First-principles data

Nb5Ta5W2 (C2/m, #12), tantalum-site zirconium (ZrTa) (next to 6 Nb, 6 Ta and 2 W), 1 in 15 by r2SCAN+SOC => density of states within about 0.4 eV of the Fermi level 1.134 states/eV per atom
Cd3Zn3S4Se2 (P-4m2), Te substituting for Se, 1 in 4 by r2SCAN meta-GGA => lattice constant a 4.051 Å, lattice constant c 17.43 Å, mean distance from the doped site to its 4 nearest neighbours 2.676 Å, change in volume per atom 1.949 %
Pd2Pt2Sn (C2/m, #12) by rev-vdW-DF2 => density of states within about 0.2 eV of the Fermi level 0.629 states/eV per atom
P2RbS7V (C2, #5), sulfur-site bromine (Br_S) (site 2 of 4), 1 in 28 by r2SCAN+D3(BJ) (remark: doubtful: it includes the strain energy of another functional's geometry) => substitution energy 0.51 eV